Within DFT (PBEsol), Rb4CdZnSn2 [No. 12] is found to have an E_form of -0.17 eV/atom.
Within DFT (r2SCAN), Sc8Te3S [No. 107] is found to have an electronic DOS in a window of about ±0.4 eV centered on the Fermi energy of 0.777 states/eV per atom.
Within GLLB-SC, Ga2SiTe [No. 122] is found to have an average electron effective mass of 0.17 mₑ.
Within DFT (r2SCAN), NbAsO5(100) surface [No. 85] (6.6 Å film) is found to have an electron affinity χ of 5.21 eV.
Y3Sb2Se(11-20) surface [No. 164] (4.2 Å film) was studied in r2SCAN+D3(BJ)-ATM, where its electronic DOS in a window of about ±0.2 eV centered on the Fermi energy equals 0.533 states/eV per atom.
Zr2RuPtGe2 [Pmc21] was studied in PET-OMat-S (machine-learned potential), where its transverse wave speed c_T in a polycrystalline solid equals 2.691 km/s and its elastic Debye temperature θ_D equals 347.1 K.
A neutral Mn-on-Pd antisite (4-fold site) in Ca2MnPd3As4 [P-4m2] (30-atom cell, from the pure elements) was studied in BEEF-vdW (remark: doubtful: it includes the strain energy of another functional's geometry), where its defect formation energy equals 0.92 eV.
Within DFT (r2SCAN), a neutral Ga interstitial in In3GaAs4 [Pmm2] (32-atom cell, from the pure elements) is found to have a defect formation energy of 2.63 eV.
Neutral V(Sc) in Sc2IrCo [No. 225] (32-atom cell) was studied in r2SCAN+rVV10 (remark: doubtful), where its total magnetic moment per cell equals 4.653 μB.
The (100) surface of Pd2AuGa2 [P4/mbm] (3.6 Å film) was studied in hybrid DFT (HSE06), where its work function φ equals 4.30 eV.
Cl(I) (site 1 of 4) in NaCa2TlI6 [No. 38] (1 in 18) was studied in DFT (r2SCAN), where its unit-cell parameter a equals 11.37 Å, its unit cell dimension b equals 4.521 Å, its c-axis lattice parameter equals 14.96 Å, its doped-site bond distance d_avg, averaged over the 4 nearest neighbours equals 3.069 Å and its atomic volume change ΔΩ/Ω_0 equals -1.657 %.
Ti2Au2AlIn [No. 38] was studied in DFT (PBEsol) (remark: doubtful: the average over energy may be far from the value at the Fermi level itself, and can even change the other way), where its electronic DOS in a window of about ±0.4 eV centered on the Fermi energy equals 0.870 states/eV per atom.